Computed values

formula & system & functional & remark & result \\
\hline
C dangling bond (backed by three Si) near the interface of nitrided SiO2 on 4H-SiC(11-20) & 0.7 Å into the 4H-SiC from interface 2, total charge 0, reaction: C• + H2 → C-H + H & LC-ωPBE + transition-state theory with a kT/h prefactor & one path at one site in one model; the same calculation in HSE06 missed its lab check & log10 of the ZPE-corrected forward rate constant in s⁻¹ at 125 °C 5.2; log10 of the ZPE-corrected forward rate constant in s⁻¹ at 400 °C 8.6; base-10 logarithm of the reverse rate constant (s⁻¹) including zero-point energy at 125 °C 4.7; base-10 logarithm of the reverse rate constant (s⁻¹) including zero-point energy at 400 °C 8.3 \\
amorphous HfO$_{2}$ surface with an OH density of 6.7 nm⁻² & reaction Hf(NEtMe)4 → HfC12H32N4(H)* (in which the surface's O-H bond parts, with what it took from the surface in brackets; Hf(NEtMe)4 = tetrakis(ethylmethylamido)hafnium) at a full inhibitor layer of acetylacetone (enol) (bound by Hacac + OH* → C5H7O2* + H2O; 3.3 per nm²), less one molecule per cell,, surface cell area 1.19 nm² & HSE06-D3(BJ)//r2SCAN+rVV10 & not checked against measurements; one patch of a glass that a learned potential made & apparent barrier (transition state vs. separated reactants) 0.16 eV; transition-state energy difference between the inhibited and uninhibited surfaces (inhibited − uninhibited, each at its best site) 1.91 eV \\